formula, symmetry, theory, modulus of elasticity in shear [GPa], modulus of elasticity [GPa], Poisson ratio (ν), ρ [g/cm^3], bulk modulus B [GPa], universal anisotropy index (5G_V/G_R + K_V/K_R − 6)
LaTiSbO₆, "P3̄1c, trigonal", r2SCAN, 56.7, 151, 0.33, 5.48, 139, 1.0